Simulation summary

With r2SCAN+rVV10, we obtain for Mn2SnS6 [C2/m] a rms displacement at 298 K (Mn, a) of 0.101 Å, a rms displacement at 298 K (Mn, b) of 0.077 Å, a rms displacement at 298 K (Mn, c) of 0.094 Å, a rms displacement at 298 K (Sn, a) of 0.125 Å, a rms displacement at 298 K (Sn, b) of 0.074 Å and a rms displacement at 298 K (Sn, c) of 0.112 Å.